DFT results

With transition-state theory on optB88-vdW//r2SCAN+rVV10, we obtain for the reaction Mo(CO)6 → MoC6O6(CH3)* (in which the surface's Si-C bond parts, with what it took from the surface in brackets) on SiO2 (amorphous, Si-CH3 surface density 4.1/nm²) (1.45 nm² cell, gas at 10 Pa) (remark: r2SCAN+rVV10 missed its lab check on sticking probabilities; may include the release of crowding strain; one patch of a glass that a learned potential made; the slab may have a lower form; with estimated vibrations) a log10 of the rate constant from the adsorbed state in s⁻¹ at 250 °C of -20.0.
With transition-state theory on optB88-vdW//r2SCAN+rVV10, we obtain for the reaction O-H* + HfCp2Cl2 → O-Hf(C5H5)Cl2* + CpH (HfCp2Cl2 = dichlorobis(cyclopentadienyl)hafnium) at a full inhibitor layer of bis(dimethylamino)dimethylsilane (bound by SiMe2(NMe2)2 + H* → SiC4H12N* + C2H7N; 1.7 per nm²), less one molecule per cell, on amorphous HfO2 with 6.7 OH/nm² (1.19 nm² cell, gas at 10 Pa) (remark: not checked against measurements; from a constrained structure, not a true saddle; one patch of a glass that a learned potential made; with estimated vibrations) a log10 of the rate constant from the adsorbed state in s⁻¹ at 250 °C of -10.2.
Calculations on the reaction SnCl4 → SnCl3* + Cl* (opening one of the surface's Si-Si bonds) on Si(100)-(2×1), with one H on each dimer atom (1.18 nm² cell, gas at 10 Pa) with transition-state theory on HSE06-D3(BJ)//r2SCAN+rVV10 (remark: r2SCAN+rVV10 missed its lab check on sticking probabilities; other bonds change too; with estimated vibrations) yield a log10 of the rate constant from the adsorbed state in s⁻¹ at 250 °C of 0.1.
Calculations on the reaction Mo(PhEt)2 → Mo(PhEt)* + PhEt* (Mo(PhEt)2 = bis(ethylbenzene)molybdenum) at a full inhibitor layer of aniline (bound by aniline → C6H6N* + ½ H2; 4.5 per nm²), less one molecule per cell, on bare TiN(100) slab (1.78 nm² cell, gas at 10 Pa) with transition-state theory on rev-vdW-DF2//r2SCAN+rVV10 (remark: not checked against measurements; from a constrained structure, not a true saddle; with estimated vibrations) yield a log10 of the rate constant from the adsorbed state in s⁻¹ at 250 °C of -38.0.
Calculations on the reaction [C2H6N]* + HfCpCl3 → Cl* + [C2H6N]Hf(C5H5)Cl2 (HfCpCl3 = trichloro(cyclopentadienyl)hafnium) at a full inhibitor layer of bis(dimethylamino)dimethylsilane (bound by SiMe2(NMe2)2 → SiC4H12N* + C2H6N*; 1.3 per nm²) on clean (110) surface of tungsten (1.48 nm² cell, gas at 10 Pa) with transition-state theory on rev-vdW-DF2//r2SCAN+rVV10 (remark: not checked against measurements; a higher saddle may lie on the way; from a constrained structure, not a true saddle; the top may be a constrained point on the way into the layer; with estimated vibrations) yield a log10 of the rate constant from the adsorbed state in s⁻¹ at 250 °C of -6.1.
Calculations on the reaction O-H* + HfCpCl3 → O-HfCl3* + CpH (HfCpCl3 = trichloro(cyclopentadienyl)hafnium) on β-Si3N4(0001) with 6.0 OH and 6.0 NH per nm² (1.50 nm² cell, gas at 10 Pa) with transition-state theory on optB88-vdW//r2SCAN+rVV10 (remark: r2SCAN+rVV10 missed its lab check on sticking probabilities; includes a surface proton's move; the slab has a lower form; with estimated vibrations) yield a log10 of the rate constant from the adsorbed state in s⁻¹ at 250 °C of -2.0.
Calculations on the reaction [C6H5N]H* + SiH(NMe2)3 → [C6H5N]SiH(NMe2)2* + HNMe2 (SiH(NMe2)3 = tris(dimethylamino)silane) at a full inhibitor layer of aniline (bound by aniline → C6H6N* + ½ H2; 1.9 per nm²) on clean (0001) surface of ruthenium (1.57 nm² cell, gas at 10 Pa) with transition-state theory on optB88-vdW//r2SCAN+rVV10 (remark: not checked against measurements; with estimated vibrations) yield a log10 of the rate constant from the adsorbed state in s⁻¹ at 250 °C of -1.4.
Calculations on the reaction [C5H5N]H* + Hf(NMe2)4 → [C5H5N]Hf(NMe2)3* + HNMe2 (Hf(NMe2)4 = tetrakis(dimethylamido)hafnium) at a full inhibitor layer of pyridine (bound by pyridine + H* → C5H6N*; 1.4 per nm²) on amorphous TiO2 with 4.1 OH/nm² (1.46 nm² cell, gas at 10 Pa) with transition-state theory on optB88-vdW//r2SCAN+rVV10 (remark: not checked against measurements; a lower path may exist; from a constrained structure, not a true saddle; one patch of a glass that a learned potential made; the reference layer relaxed to a lower form; the top may be a constrained point on the way into the layer; with estimated vibrations) yield a log10 of the rate constant from the adsorbed state in s⁻¹ at 250 °C of 5.0.
With transition-state theory on optB88-vdW//r2SCAN+rVV10, we obtain for the reaction [C6H6N]* + HfCp(NMe2)3 → NMe2* + [C6H6N]Hf(C5H5)(NMe2)2 (HfCp(NMe2)3 = (cyclopentadienyl)tris(dimethylamido)hafnium) at a full inhibitor layer of aniline (bound by aniline → C6H6N* + ½ H2; 5.4 per nm²), less one molecule per cell, on clean (111) surface of copper (1.48 nm² cell, gas at 10 Pa) (remark: not checked against measurements; a higher saddle may lie on the way; a surface atom is drawn up, over an unknown barrier; an inhibitor lifts off the surface, over an unknown barrier; from a constrained structure, not a true saddle; the true top may be higher; with estimated vibrations) a log10 of the rate constant from the adsorbed state in s⁻¹ at 250 °C of -11.5.
With transition-state theory on ωB97M-V//r2SCAN+rVV10, we obtain for the reaction Mo(MeCp)(CO)2(NO) → Mo(MeCp)(CO)(NO)* + CO (Mo(MeCp)(CO)2(NO) = dicarbonyl(methylcyclopentadienyl)(nitrosyl)molybdenum) at a full inhibitor layer of acetic acid (bound by AcOH + OH* → C2H3O2* + H2O; 5.4 per nm²), less one molecule per cell, on amorphous Al2O3 with 7.2 OH/nm² (1.11 nm² cell, gas at 10 Pa) (remark: not checked against measurements; one patch of a glass that a learned potential made; the reference layer relaxed to a lower form; the slab has a lower form; with estimated vibrations) a log10 of the rate constant from the adsorbed state in s⁻¹ at 250 °C of -15.8.
Calculations on the reaction Hacac → acac* + H* (by O-H scission; Hacac = acetylacetone (enol)) on native copper oxide modeled as Cu2O(100) with 5.6 bridging OH nm⁻² (1.43 nm² cell, gas at 10 Pa) with transition-state theory on rev-vdW-DF2//r2SCAN+rVV10 (remark: this method missed its lab check on sticking probabilities; with estimated vibrations) yield a log10 of the rate constant from the adsorbed state in s⁻¹ at 250 °C of 5.1.
Calculations on the reaction HfCl4 → HfCl3* + Cl* at a full inhibitor layer of ethanol (bound by EtOH → C2H5O* + ½ H2; 5.4 per nm²), less one molecule per cell, on clean (0001) surface of cobalt (1.47 nm² cell, gas at 10 Pa) with transition-state theory on optB88-vdW//r2SCAN+rVV10 (remark: not checked against measurements; from a constrained structure, not a true saddle; the inhibitors move aside, over an unknown barrier; the reference layer relaxed to a lower form; the top may be a constrained point on the way into the layer; with estimated vibrations) yield a log10 of the rate constant from the adsorbed state in s⁻¹ at 250 °C of 8.6.
With transition-state theory on HSE06-D3(BJ)//r2SCAN+rVV10, we obtain for the reaction Mo(NMe2)4 → Mo(NMe2)3* + NMe2* (with further changes of bonds; Mo(NMe2)4 = tetrakis(dimethylamido)molybdenum) on hydroxylated monoclinic ZrO2(-111), with 4.5 bridging OH per nm² (1.33 nm² cell, gas at 10 Pa) (remark: r2SCAN+rVV10 missed its lab check on sticking probabilities; a lower path may exist; includes a rearrangement of the surface; its electronic state is in doubt; with estimated vibrations) a log10 of the rate constant from the adsorbed state in s⁻¹ at 250 °C of -0.7.
Calculations on the reaction SiH2Cl2 → SiH2Cl* + Cl* (opening one of the surface's Si-Ge bonds) on Si0.5Ge0.5(100)-(2×1) slab with one Cl adsorbed on each atom of the surface dimers (1.22 nm² cell, gas at 10 Pa) with transition-state theory on HSE06-D3(BJ)//r2SCAN+rVV10 (remark: r2SCAN+rVV10 missed its lab check on sticking probabilities; a lower path may exist; one random arrangement of the alloy; with estimated vibrations) yield a log10 of the rate constant from the adsorbed state in s⁻¹ at 250 °C of -10.9.
With transition-state theory on optB88-vdW//r2SCAN+rVV10, we obtain for the reaction SiMe3(NMe2) → SiC4H12N* + CH3* (SiMe3(NMe2) = (dimethylamino)trimethylsilane) on clean (110) surface of molybdenum (1.12 nm² cell, gas at 10 Pa) (remark: r2SCAN+rVV10 missed its lab check on sticking probabilities; with estimated vibrations) a log10 of the rate constant from the adsorbed state in s⁻¹ at 250 °C of 5.4.
With transition-state theory on HSE06-D3(BJ)//r2SCAN+rVV10, we obtain for the reaction O-H* + MoO2Cl2 → O-MoOCl2(OH)* at a full inhibitor layer of aniline (bound by aniline + OH* → C6H6N* + H2O; 3.9 per nm²), less one molecule per cell, on amorphous Ta2O5 with 4.7 OH/nm² (1.27 nm² cell, gas at 10 Pa) (remark: not checked against measurements; an unconfirmed saddle; one patch of a glass that a learned potential made; the slab has a lower form; with estimated vibrations) a log10 of the rate constant from the adsorbed state in s⁻¹ at 400 °C of 3.8.